## AgAsF4 (P4/mmm)
PBEsol results
lowest optical phonon frequency at Γ (imaginary shown as negative): -238.0 1/cm
mean high-frequency relative permittivity: 3.984
n_avg (long-wavelength limit, mean over directions): 1.996

## barium strontium sulfide Ba2SrS3 (Immm)
PBEsol results
lowest optical phonon frequency at Γ (imaginary shown as negative): 78.32 1/cm
mean high-frequency relative permittivity: 4.961
n_avg (long-wavelength limit, mean over directions): 2.227